DFT results

PbCPH6Cl3 (Pm) was studied in r2SCAN+rVV10, where its electron effective mass m* equals 0.36 m₀.
Within r2SCAN+U+rVV10, Co2SeO3Cl2 (P21/m) is found to have an electron effective mass m* of 19.00 m₀.
C5H6N2O2 (Ibam) was studied in r2SCAN+rVV10, where its electron effective mass m* equals 6.30 m₀.
Within r2SCAN+U+rVV10, In2MnBr6Cl2 (C2/m) is found to have an electron effective mass m* of 0.45 m₀.
ZnLi4H6 (Cc) was studied in DFT (r2SCAN), where its electron effective mass m* equals 1.20 m₀.
SnAg2F6 (P42/mnm) was studied in DFT (r2SCAN), where its electron effective mass m* equals 0.51 m₀.
Within r2SCAN+rVV10, C3H6AgClN4 (Pnma) is found to have an electron effective mass m* of 3.80 m₀.
Within DFT (r2SCAN), orthorhombic Nb2CuO6 is found to have an electron effective mass m* of 6.30 m₀.